First-principles data

With r2SCAN+U, we obtain for BaFeSiO4 (space group Pm) a largest atomic moment of 3.25 μB, a magnetisation of 0.00 T and a lead of parallel spins over the best other order of -38 meV per magnetic atom. Calculations on ZrTc2O6 (space group P-31m) with r2SCAN meta-GGA yield a largest atomic moment of 1.56 μB and a magnetisation of 0.00 T. With r2SCAN meta-GGA, we obtain for rock-salt CrS a largest atomic moment of 3.46 μB, a magnetisation of 0.00 T, a size of the spin polarisation at Fermi level of 0.0 % and a lead of parallel spins over the best other order of -71.3 meV per magnetic atom. Measurements on CrS (monoclinic, C2/c) find an ordered moment of 3.4 μB (for Cr, neutron diffraction). With r2SCAN meta-GGA, we obtain for patronite VS4 a largest atomic moment of 0.97 μB, a magnetisation of 0.00 T and a lead of parallel spins over the best other order of -123 meV per magnetic atom. Calculations on LiFePt2 (space group I4/mmm) with r2SCAN meta-GGA yield a largest atomic moment of 3.48 μB, a magnetisation of 0.90 T, a size of the spin polarisation at Fermi level of 31 % and a lead of parallel spins over the best other order of 105.1 meV per magnetic atom. With r2SCAN+U+rVV10, we obtain for Cs6Fe2Cl5F7 (space group P4/mmm) a largest atomic moment of 4.01 μB and a magnetisation of 0.00 T. With r2SCAN meta-GGA, we obtain for NiTiN2 (space group I41/amd) a largest atomic moment of 1.34 μB, a magnetisation of 0.00 T and a lead of parallel spins over the best other order of -249 meV per magnetic atom. With r2SCAN+rVV10, we obtain for Cr3TeIBr6 (space group P3m1) a largest atomic moment of 2.95 μB, a magnetisation of 0.34 T and a lead of parallel spins over the best other order of 1 meV per magnetic atom.